tungstenite (S2W) (space group #194), Pd_W defect / DD-RSH-CAM (remark: unreliable, as a larger cell changes the relaxation energy greatly) / average phonon energy for electron capture in charge state 0 22 meV
Sb_5 on TiN(111) whose next N layer is fully replaced by NH, unreacted with the surface / r²SCAN+rVV10 (remark: this method missed its lab check; an idealized termination) / energy of the heaped or upright form less the flat-lying form 0.31 eV
gaseous Ta(iPr)Cl4, name: tetrachloro(isopropyl)tantalum / ωB97M-V//ωB97X-D3(BJ) / energy of the relaxed cation relative to the cation at the neutral geometry -1.53 eV / change in anion energy upon geometry optimization from the neutral structure -0.28 eV
gas-phase dissociative ionization e⁻ + SiH3(nPr) → SiH2(nPr) + H⁺ + 2 e⁻ / CCSD(T)//ωB97X-D3(BJ) (remark: not checked against measurements) / minimum energy thermochemically required for the reaction at 0 K 17.53 eV
O-vacancy defect near the interface of an amorphous HfO2 film on amorphous In2O3, site with 2 Hf and 2 In neighbors in amorphous HfO2, 0.7 Å away from interface 2, electron chemical potential at the a-In2O3 VBM, with respect to O2 molecules / HSE06 hybrid DFT (remark: one site in one model; a nearby site is lower; a lower state of another sort isn't counted; not converged with the cell's size; a lower structure may be missing; not checked against measurements) / E_form(q = +2) -1.69 eV
atomic Cl adsorbed on Ru(0001), with a quarter layer of O in hcp hollows (2×2), surface coverage 0.99 /nm² / rev-vdW-DF2 / minimum Cl-Ru distance between adsorbate Cl and surface Ru 2.48 Å
amorphous Al2O3 with 7.2 OH per nm², surface Al atom (bonded to 4 O, and to N of the adsorbate; 1.7 Å below the adsorbate-free surface's top heavy atom) beside intact adsorbed SiMe2(NMe2)2, coverage 0.90 per nm² / r²SCAN ΔSCF on r²SCAN+rVV10 geometries (remark: its lab check passed, but had no case like this; one small patch, and a learned potential made the glass; the surface is metastable, as it has a lower form) / Al 2p3/2 relative binding energy (substrate line set to zero) 0.77 eV / Al 2p3/2 XPS shift due to initial-state effects, measured from the substrate's own peak 0.79 eV / Al 2p3/2 XPS shift due to final-state effects, measured from the substrate's own peak -0.02 eV
Br atom transfer from adsorbed NbBr4 to the Si-terminated NbSi2(10-12) surface, leaving NbBr3* / rev-vdW-DF2 / stretched Nb-Br bond length in the TS geometry (bond breaking) 3.33 Å / ν_imag of the transition state (magnitude, slab frozen) 71 cm^-1 / q_ads(TS), net Bader charge -1.05 e / zero-point energy correction to the forward activation energy -0.01 eV
the reaction H2* + Br* → HBr* + H* on Al-terminated γ-TiAl(110) / RPBE//rev-vdW-DF2 (remark: only an estimate, as no saddle converged) / activation energy relative to the separately adsorbed reactants 1.45 eV
single Sn atom on freestanding 1T-HfS2 monolayer with two S vacancies at nearest sites on opposite faces / RPBE on r²SCAN+rVV10 geometries (remark: not checked against measurements; may not be converged; assumes that the spin changes freely; leaving the opening costs more) / trans-sheet penetration energy barrier measured from the as-landed position 1.14 eV
amorphous InGaZnO4, In atom (bonded to 5 O; to 6 O without the defect; 2.36 Å from the defect) at an O vacancy holding two H (charge +2; as one H on metal and a hydroxyl; the missing O was bonded to 3 In and 1 Ga; nearest metals In at 2.1 Å, In at 2.2 Å, Ga at 2.3 Å, In at 2.4 Å and Ga at 3.4 Å) / r2SCAN meta-GGA (remark: not checked against measurements; a learned potential made the glass; without the cell's charged background, about 0.2 eV higher per unit of positive charge; with the core hole its sign may differ) / initial-state In 1s core-level shift (CLS) from the mean In binding energy in the defect-free film 0.66 eV / initial-state chemical shift of the In 1s XPS binding energy from the same atom's defect-free value 0.25 eV
free-standing ZrO2 slab (parent phase: antipolar orthorhombic Pbca, orientation: (010), cation layers: 4), Miller indices referred to a 10.1 × 5.3 × 5.1 Å cell, clean surface / r²SCAN+rVV10 (remark: not checked against measurements) / average bond length of 2-fold coordinated surface O 1.96 Å / average q_Bader of surface O bound to 2 cations -1.22 e / average bond length of 3-fold coordinated surface O 2.10 Å / average q_Bader of surface O bound to 3 cations -1.34 e / average bond length of 4-fold coordinated surface O 2.26 Å / average q_Bader of surface O bound to 4 cations -1.38 e
amorphous In2O3, O atom (bonded to 4 In; 3.24 Å from the defect) at interstitial H (charge -1; as a hydroxyl; nearest metals In at 2.6 Å, In at 2.7 Å, In at 2.8 Å, In at 2.8 Å and In at 3.1 Å) / HSE06 on r²SCAN geometries (remark: such values missed their lab check; a learned potential made the glass; it may ionize in a larger cell; metals trap two of the electrons, and in HSE06 such forms are almost never as stable as charge +1; includes a lasting rearrangement of the glass) / C_Q(¹⁷O) -1.72 MHz
amorphous InGaZnO_x (In/Ga/Zn molar ratio 1/3/2), O atom (bonded to 2 Ga and 1 Zn; 3.34 Å from the defect) at an O vacancy (charge 0; the missing O was bonded to 2 Ga and 1 Zn; nearest metals Ga at 1.6 Å, Ga at 1.7 Å, Zn at 1.8 Å, Ga at 3.7 Å and Zn at 3.9 Å) / HSE06 on r²SCAN geometries (remark: such values missed their lab check; a learned potential made the glass) / C_Q(¹⁷O) 5.61 MHz
the reaction TaBr3* → TaBr2* + Br* on Si-terminated TaSi2(10-12) / rev-vdW-DF2 (remark: this method missed its lab check; the surface itself rearranges) / forward activation barrier from the adsorbed reactant 0.27 eV
the reaction AlH2Cl* → AlH2* + Cl* on Al-terminated Al3Ti(110) / rev-vdW-DF2 (remark: this method missed its lab check) / forward activation barrier from the adsorbed reactant 0.30 eV / ETS relative to the gas-phase reactant -1.59 eV
O at a subsurface interstitial site of Rh(100), 6 O adatoms per cell (10.4 nm⁻²), the most weakly bound one moved to its preferred site between 2.15 and 4.3 Å deep while the rest remain adsorbed / rev-vdW-DF2 (remark: this method missed its lab check on pure metals; the layer reconstructs the surface, and other reconstructions may be lower) / ΔE vs. O(ads) 2.08 eV
Mo(CO)2(NO) adsorbed on the Mo (110) facet / rev-vdW-DF2 (remark: some starts fell apart, so it may be short-lived) / shortest Mo(adsorbate)–Mo(surface) bond length 2.58 Å / nearest surface Mo distance from adsorbate C 2.05 Å / nearest surface Mo distance from adsorbate O 2.09 Å / nearest surface Mo distance from adsorbate N 2.01 Å / d_max(Mo-C) within the adsorbate 2.39 Å / d_max(C-O) within the adsorbate 1.31 Å
isolated Au atom on free-standing monolayer 1H-MoS2 with one Nb-for-Mo substitution, at the saddle point for penetration through the sheet / r²SCAN+rVV10 / out-of-plane distance from the centre plane of the sheet 0.00 Å / atoms-in-molecules (AIM) charge on Au -0.16 e / μ_Au (Hirshfeld) 0.00 μ_B / net spin magnetization 0 μ_B / shortest Au–S distance d_min 2.35 Å / shortest Au–Mo distance d_min 2.44 Å
one Ag atom on a suspended graphene membrane with a four-atom pore made by removing one C and the three atoms bonded to it / RPBE on r²SCAN+rVV10 geometries (remark: not checked against measurements; leaving the opening costs more; this method shows no barrier at that structure) / penetration barrier through the sheet from the most stable site -0.53 eV
(0001) face of beta-Si3N4 bearing 6.0 NH2 and 6.0 NH species per square nanometre, C atom (in CH5GaN; bonded to 3 H and Ga) of the adsorbed product of the step N-GaMe2* + NH3 → N-GaMe(NH2)* + CH4 (earlier: GaMe3 binds at N-H and loses Me as CH4), at a coverage of 0.67/nm² / HSE06 ΔSCF on r²SCAN+rVV10 geometries (remark: its lab check passed, but had no case like this; the product may have lower forms) / binding energy Eb of the carbon 1s level with respect to the vacuum level of the surface without adsorbates (calibrated to one measured line) 287.88 eV
a-HfO2 with an areal fluorine density of 6.7×10¹⁴ cm⁻², reaction Hf* + 4 F* + pyridine(g) → Hf vacancy + HfF4(py)(g) (py = pyridine) at a top Hf atom (originally bonded to 5 F and 1 O), A = 1.19 nm² per surface cell / rev-vdW-DF2//r²SCAN+rVV10 (remark: not checked against measurements; one patch of a glass that a learned potential made; the surface is metastable, as it has a lower form) / overall reaction energy per atom removed 2.35 eV
amorphous InGaZnO_x (In/Ga/Zn molar ratio 3/1/2), O atom (neighbours Zn at 2.02 Å (which has 4 O), In at 2.10 Å (5 O), In at 2.17 Å (5 O), Zn at 2.39 Å (5 O)), undefected host, quenched structure no. 5 / r²SCAN ΔSCF (remark: not checked against measurements; a learned potential made the glass) / EB(O 1s) − ⟨EB(O 1s, defect-free film)⟩ -0.60 eV
pristine RuAl (110) facet, Cl atom (bonded to Si, and to Ru of the surface) of intact adsorbed SiMe3Cl, at a coverage of 1.00/nm² / RPBE ΔSCF on r²SCAN+rVV10 geometries (remark: its lab check passed, but had no case like this; at best metastable, as a reacted form is lower) / Cl 2p3/2 binding energy (referenced to the Fermi level, calibrated to one measured line) 199.91 eV